H-terminated Si(110) (one H per top Si atom) with 4.8 H per nm² replaced by F, 1.25 nm² surface cell
functional: r2SCAN+rVV10
remark: from a provisional projection
⟨ICOHP⟩ of intact Si–Si back bonds, before modification, surface Si sites taking up 1 added F: -5.56 eV
mean ICOHP per intact Si–Si back bond in the modified surface, surface Si carrying 1 added F: -5.70 eV

otherwise clean (10-10) surface of β-Si3N4 at an adsorbed HF coverage of 4.5 nm⁻², 1.32 nm² surface cell
functional: r2SCAN+rVV10
remark: a rebuilt layer, which a real surface needn't reach; from a provisional projection
baseline mean ICOHP per surviving N–Si back bond, prior to modification, surface N that goes on to bond 1 added H: -10.63 eV
avg. ICOHP (N–Si back bonds, intact), after modification, surface N bound to 1 added H: -8.45 eV

rearranged configuration of F-bearing a-SiO2 after HF adsorption at 4.1 molecules/nm², 1.45 nm² surface cell
functional: r2SCAN+rVV10
remark: a rebuilt layer, which a real surface needn't reach; from a provisional projection; one patch of a glass that a learned potential made
baseline mean ICOHP per surviving O–Si back bond, prior to modification, surface O that goes on to bond 1 added H: -9.04 eV
avg. ICOHP (O–Si back bonds, intact), after modification, surface O bound to 1 added H: -9.24 eV